When Ti$_4$MoIr$_3$ (P4/mmm, #123) is calculated with hybrid DFT (HSE06), the calculated band gap is 0.00 eV. When VNi (Cmmm, #65) is calculated with DFT (LDA), the density of states within about 0.2 eV of the Fermi level is 1.258 states/eV per atom and the mean Fermi velocity is 2.235 10⁵ m/s. We ran MS1 on ScGe$_2$TaO$_6$ (Amm2, #38) and found that its hole mass (harmonic mean over directions) is 0.878 m_e. When tetragonal perovskite BaPbO$_3$ ((100) in-plane biaxial strain of -1%) is calculated with hybrid DFT (HSE06), the calculated band gap is 0.38 eV. When K5H4F (Immm) is calculated with DFT (PBEsol), the volume is 21.1 Å³ per atom. We ran MS0 on Sc6Zn2CO (Fm-3m) and found that its energy of formation is -1.01 eV per atom. We ran BEEF-vdW on HfZrN$_2$O (I4mm, #107) and found that its calculated smallest direct gap is 2.183 eV. When stannite Ag$_2$CdGeSe$_4$ (I-42m, #121) is calculated with vdW-DF2, the energy of formation is -0.31 eV per atom. We ran DFT (r2SCAN) on CrMnAl (I4mm, #107) and found that its lowest optical phonon at the zone centre (negative if imaginary) is 277.2 cm⁻¹. When unstrained WO2 (P21/c) is measured, the density is 10.8 g/cm³. We ran DFT (r2SCAN) on rutile WO2 (P42/mnm) (-1% biaxial strain in the (100) plane) and found that its lattice constant c is 2.646 Å, its density is 10.98 g/cm³, its mean distance to the nearest neighbour is 1.962 Å, its shortest distance from W to its first shell of neighbours is 1.962 Å, its longest distance from W to its first shell of neighbours is 2.039 Å and its strain normal to the (100) plane is 1.086 %. We ran DFT (PBEsol) on Cd3HgTe4 (Pm) and found that its energy of formation is -0.32 eV per atom. We ran DFT (LDA) on ordered LaZn$_{0.5}$Hg$_{0.5}$HfAs$_3$ (Pm, #6) and found that its density of states within about 0.4 eV of the Fermi level is 0.171 states/eV per atom. We ran rigid-ion Morse (force field) on scheelite ZrGeO$_4$ ((001) in-plane biaxial strain of +4.5%) and found that its energy relative to the unstrained cell is 68.42 meV/atom and its mean in-plane stress, positive in tension is 20.32 GPa. When Nb$_2$Mo$_3$Si (Cmmm, #65) is calculated with PET-OMat-S (machine-learned potential), the bulk modulus is 204 GPa. We ran MS-PBEl on Lu$_2$InSn$_3$O$_6$ (C2/m, #12) (remark: doubtful: it includes the strain energy of another functional's geometry) and found that its energy of formation is -1.94 eV per atom. When LaTi$_2$Ge$_4$ (I4/mmm, #139) is calculated with HISS, the calculated band gap is 0.00 eV. When Sr$_4$Te$_3$ (R-3m, #166) is calculated with DFT (r2SCAN), the lowest optical phonon at the zone centre (negative if imaginary) is 37.83 cm⁻¹. We ran r²SCANh on KHSe (R3m, #160) and found that its calculated smallest direct gap is 3.885 eV. When Ba2GeTe4 (P21/m) is calculated with DFT (LDA), the volume is 35.1 Å³ per atom. When TiNiCuAl (F-43m, #216) ((001) in-plane biaxial strain of +0.5%) is calculated with EAM (force field), the volume is 14.2 Å³ per atom. We ran DFT (r2SCAN) on Hf$_2$TaSn (Ama2, #40) and found that its volume is 20.5 Å³ per atom. We ran DFT (PBEsol) on MgMnNi4Au2N2 (I4/mmm, #139) (biaxially strained by -3% in the (100) plane) (remark: not the ground state; without LO-TO splitting) and found that its top optical phonon is 720 cm⁻¹. When Cu$_3$TaSe$_3$Te (R3m, #160) is calculated with DFT (PBEsol), the energy of formation is -0.41 eV per atom. We ran DFT (PBEsol) on ordered Mg$_{0.5}$Zn$_{0.5}$S$_{0.75}$Te$_{0.25}$ (Amm2, #38) (at 4 GPa) and found that its lowest optical phonon at the zone centre (negative if imaginary) is 35.93 cm⁻¹. We ran PET-MAD-S 1.6 (machine-learned potential) on Mo$_4$ZnGaC$_2$ (P-6m2, #187) and found that its elastic constant C44 is 108.1 GPa, its Poisson's ratio (Hill average) is 0.284, its longitudinal speed of sound in a polycrystal is 5.739 km/s, its transverse speed of sound in a polycrystal is 3.152 km/s and its elastic Debye temperature is 441.5 K. When ordered Hg$_{0.2}$Zn$_{0.8}$S$_{0.2}$Se$_{0.8}$ (R3m, #160) is calculated with hybrid DFT (HSE06), the lowest optical phonon at the zone centre (negative if imaginary) is 25.88 cm⁻¹. We ran MACE-MPA-0 (machine-learned potential) on ZrZnGa$_2$ (P4/mmm, #123) and found that its bulk modulus is 118 GPa. We ran DFT (r2SCAN) on Ti$_3$WAl$_2$ (P-3m1, #164) (remark: without LO-TO splitting) and found that its top optical phonon is 381 cm⁻¹. We ran hybrid DFT (HSE06) on WRu$_2$Ag (Ama2, #40) (cell parameters taken from WRu$_2$Ir) and found that its density of states within about 0.2 eV of the Fermi level is 0.586 states/eV per atom. When CaMnRhAsP (Imm2) is calculated with SG4, the density of states within about 0.4 eV of the Fermi level is 0.562 states/eV per atom and the energy of mixing from CaMnRhP2 and CaMnRhAs2 in the I-4m2 structure is -1.710 meV/atom. When Li$_7$O$_2$I$_3$ (I4/mmm, #139) is calculated with DFT (PBEsol), the volume is 16.2 Å³ per atom. We ran hybrid DFT (HSE06) on NbInPb (Cmcm, #63) and found that its calculated band gap is 0.00 eV.